Calculated properties

compound  space group  case  method  remark  result
Mg₄ZnO₅  I4/mmm  -1.2% biaxial strain in the (001) plane  PET-OMat-S+D3(BJ) (machine-learned potential)  -  energy relative to the unstrained cell 2.841 meV/atom; mean in-plane stress, positive in tension -4.123 GPa
MnNi₇  Fm3̄m  -0.75% biaxial strain in the (001) plane  MACE-MPA-0 (machine-learned potential)  -  energy relative to the unstrained cell 1.057 meV/atom; mean in-plane stress, positive in tension -2.061 GPa
GaAl₃BAs₅  R3m  -0.75% biaxial strain in the (0001) plane  DFT (PBEsol)  -  energy relative to the unstrained cell 1.212 meV/atom; mean in-plane stress, positive in tension -1.246 GPa
bronze-phase titanium dioxide  -  +1.5% shear strain between [001] and [010]  rigid-ion Morse (force field)  doubtful: it relaxed to a cell whose proportions differ from the given one's by over 8%  energy relative to the unstrained cell 0.766 meV/atom; shear stress 1.313 GPa
fcc aluminum  -  -2.4% uniaxial strain along [111]  OFR2  doubtful: the k-mesh, or the interpolation on it, may be too coarse  energy relative to the unstrained cell 4.684 meV/atom; uniaxial stress, positive in tension -4.061 GPa
CdB₂PbO₆  R3̄  +2.4% biaxial strain in the (10-10) plane  r2SCAN meta-GGA  -  energy relative to the unstrained cell 7.812 meV/atom; mean in-plane stress, positive in tension 4.502 GPa
PtPd₃Mn₄  I4/mmm  -3.6% uniaxial strain along [100]  HSE06 hybrid DFT  doubtful  energy relative to the unstrained cell 8.548 meV/atom
YScAlN₃  P3m1  +0.8% uniaxial strain along [1-100]  PET-OMAD-S (machine-learned potential)  -  energy relative to the unstrained cell 0.586 meV/atom; uniaxial stress, positive in tension 2.103 GPa
cadmium cyanamide  R3̄m  +1.5% uniaxial strain along [1-100]  PET-OMat-S (machine-learned potential)  -  energy relative to the unstrained cell 0.723 meV/atom; uniaxial stress, positive in tension 1.109 GPa
21R-silicon carbide  -  +2.4% uniaxial strain along [1-100]  Tersoff (force field)  -  energy relative to the unstrained cell 8.198 meV/atom; uniaxial stress, positive in tension 10.54 GPa
calcium pyrovanadate  P1̄  +3% uniaxial strain along [010]  PET-OMat-S (machine-learned potential)  -  energy relative to the unstrained cell 4.214 meV/atom; uniaxial stress, positive in tension 3.225 GPa
B₂NP  I4̄2d  -2.4% biaxial strain in the (001) plane  GFN1-xTB (tight binding)  -  energy relative to the unstrained cell 16.66 meV/atom; mean in-plane stress, positive in tension -13.26 GPa